formula; space group; system; experiment; method; calculated bandgap energy [eV]
monoclinic GaPb2Sn2; P2/c; (100)-oriented surface, 6.1 Å thick; -; DFT (PBE); 0.00
rhombohedral ordered MgS0.8Se0.2; R3m; -; -; DFT (PBEsol); 2.61
tetragonal Cs2FI; P4/mbm; -; -; HSE06@PBE; 4.16
orthorhombic Ta2O5; Cmmm; (010)-oriented surface, 6.5 Å thick; bulk Ta2O5 (phase not stated): band gap 4.0 eV; DFT (PBEsol); 1.92